Simulation summary

According to ωB97M-V//ωB97X-D3(BJ), the reactant complex of the gas-phase ligand exchange Mo(CH2CHCH2)Cp(CO)2 + Al(CH3)3 → Mo(CH2CHCH2)(CH3)(CO)2 + Al(CH3)2Cp (singlet) (remark: not checked against measurements) has a H − H(separated reactants) at 298 K of -49.2 kJ/mol.
According to CCSD(T)//ωB97X-D3(BJ), the gas-phase DEA reaction MoOCl(OH) + e⁻ → MoO(OH) + Cl⁻ (remark: not checked against measurements; some of this molecule's thresholds have a large triples correction) has a thermodynamic threshold energy at 0 K of 0.75 eV.
According to LAK + Boltzmann transport with a constant mean free path, SnNb3S6 (space group P63/mcm) (r2SCAN structure) (remark: not checked against measurements) has an orbital contribution to the transverse MR ratio (3-axis avg., B·λ = 100 T·nm) of 2.1 %, an orbital contribution to the transverse MR ratio (3-axis avg., B·λ = 1000 T·nm) of 54 %, a longitudinal orbital magnetoresistance Δρ/ρ at Bℓ = 100 T nm, averaged over three axes of 0.21 % and a longitudinal orbital magnetoresistance Δρ/ρ at Bℓ = 1000 T nm, averaged over three axes of 1.1 %.
At the ωB97M-V//ωB97X-D3(BJ) level, the gas-phase dipolar dissociation e⁻ + Ru(CO)3(PH3) → Ru(CO)3⁻ + PH3⁺ + e⁻ (remark: not checked against measurements) shows a thermodynamic threshold energy at 0 K of 9.75 eV.
At the DD-PBE0 on HSE06 geometries level, a pair made of nitrogen replacing oxygen and nitrogen replacing oxygen in monoclinic hafnium oxide (charge +1, spin 1/2, on the O site with 3 Hf at a mean 2.08 Å and the O site with 3 Hf at a mean 2.08 Å, about C1 symmetry, nucleus: O with 4 Hf at 2.15 to 2.26 Å, 5.03 Å from the atom with the most spin) shows an isotropic hyperfine interaction with the oxygen-17 nucleus of -5.61 MHz, an anisotropic ¹⁷O hyperfine coupling constant b (A∥ = a + 2b) of -1.16 MHz, an oxygen-17 quadrupole coupling constant (QCC) of -0.84 MHz and an integrated spin magnetization in the atom's Voronoi volume of 0.007 electrons.
According to r²SCAN on r²SCAN+rVV10 geometries, reacted HCOOH (split into CHO2 (on Al) and H (on O)) on amorphous Al2O3 bearing 7.2 OH groups per square nanometer (at a coverage of 0.90/nm²) (remark: one small patch, and a learned potential made the glass; the surface is metastable, as it has a lower form; other products may be lower) has a ΔE_vac relative to the adsorbate-free surface of -0.34 eV.
According to one-shot HSE06 on r²SCAN+rVV10 orbitals and geometries, a polar o-phase (Pca21) ZrO2 (011) film with 8 layers of metal ions and vacuum on both sides (polar axis c, in-plane lattice relaxed, with areas as cut, with 1 × (OH⁻ added on the positive face and H⁺ added on the negative face) per 38 Å² cell) (remark: not checked against measurements; sensitive to the arrangement of H; the k-mesh can miss a band edge) has an IE (positive polar face) of 7.80 eV, an ionisation energy I of the surface with negative bound charge of 6.95 eV, an EA of the positively polarized surface of 2.47 eV, an electron affinity of the negative polar surface of 1.62 eV and a theoretical energy gap (counting any surface states) of 5.34 eV.
At the DFT (r2SCAN) level, dissolved W in Ir (space group Fm-3m) (remark: this method missed its lab check on differences between solutes) shows an equilibrium activation enthalpy of vacancy-assisted diffusion, with its most stable site as the zero of energy of 4.85 eV.
At the ωB97M-V//ωB97X-D3(BJ) level, removal of one neutral hydrogen atom from SiHFBr⁺ in vacuum to leave SiFBr⁺ (remark: not checked against measurements) shows a 0 K dissociation energy of 3.79 eV.
According to DFT (r2SCAN), a Zn atom (bonded to 4 O and 1 H; to 5 O without the defect; 1.93 Å from the defect) at an O vacancy holding one H (charge +1; as H on metal; the missing O was bonded to 2 In and 2 Zn; nearest metals Zn at 1.7 Å, Zn at 2.0 Å, In at 2.1 Å, In at 3.0 Å and In at 3.5 Å) in amorphous InGaZnO4 (cooled at 270 K/ps) (remark: such values missed their lab check; a learned potential made the glass) has a C_Q (e²qQ/h) of ⁶⁷Zn of 24.5 MHz and a quadrupolar asymmetry of 0.22.
According to RPBE//rev-vdW-DF2, the elementary step CoO(acac)* → CoO* + acac* over the Co(0001) slab (acac: acetylacetonate) (remark: the saddle has no imaginary mode on a rigid slab) has an activation energy from the adsorbed reactant of 1.79 eV.
According to PBE0-D3(BJ)//ωB97X-D3(BJ), the gas-phase dissociative ionization e⁻ + TiF4(thf) → TiF3(thf)⁺ + F + 2 e⁻ (thf: tetrahydrofuran) (remark: not checked against measurements) has a thermodynamic threshold energy at 0 K of 11.92 eV.
At the r²SCAN + T-matrix and Boltzmann transport level, the hydrogen interstitial in zinc-blende Ge0.5Si0.5 (ordered host, 1×10²⁰ defects per cm³ in charge state +1, excluding free-carrier scattering) (remark: this method missed its lab check on dopants that give free carriers; the real, disordered material conducts heat much less well; rough, as an atom is too loosely held to be harmonic) shows a phonon thermal conductivity at room temperature with mean free paths limited to 20 nm by boundary scattering of 9.11 W m-1 K-1, a phonon thermal conductivity at room temperature with mean free paths limited to 100 nm by boundary scattering of 22.0 W m-1 K-1 and a phonon thermal conductivity at room temperature with mean free paths limited to 1000 nm by boundary scattering of 47.7 W m-1 K-1.
At the PBEsol on HSE06 geometries level, a pair made of a carbon-site vacancy and arsenic replacing silicon in 4H-silicon carbide (4H polytype, charge +2, spin 1/2, on the hexagonal site of C and the hexagonal site of Si, about C3v symmetry, nucleus: Si with 4 C at 1.88 to 1.91 Å, 6.16 Å from the atom with the most spin, mean of 3 alike) (remark: the isotropic part lacks core polarization) shows a ²⁹Si isotropic hyperfine coupling constant of -9.34 MHz and an anisotropic part b of the silicon-29 hyperfine interaction (where A∥ = a + 2b) of -0.85 MHz.
At the r²SCAN-D4/SMD//B3LYP-D4 level, the aqueous cleavage of the Si-Si bond of SiH-Si across the dimer of a nine-atom cage cut from Si(100) and capped with H (a cluster model of silicon) by OH⁻ (3 further explicit waters, etchant at 1 mol/L, associative path) (remark: this method missed its lab check) shows a Gibbs free energy of the product complex relative to the separated reactants at 25 °C of -62.3 kJ/mol.
According to r²SCAN+rVV10, monoclinic (P21/c) HfO2 with Y on 12.5% of the cation sites and Ta on 12.5% of the cation sites (stress-free, one quasi-random Hf24Y4Ta4O64 cell) has an effective coordination number of yttrium of 6.7, an average bond length lav of Y of 2.242 angstrom, an effective coordination number of hafnium of 6.7, an average bond length lav of Hf of 2.128 angstrom, an effective coordination number of tantalum of 6.5 and an average bond length lav of Ta of 2.042 angstrom.